{"compound": "MnCl3", "space_group": "C2/m", "method": "r2SCAN+U", "volume [Å³/atom]": 24.8}
{"compound": "MnFeO(AsO4)", "space_group": "C2/c", "method": "PBE+U", "volume [Å³/atom]": 12.8}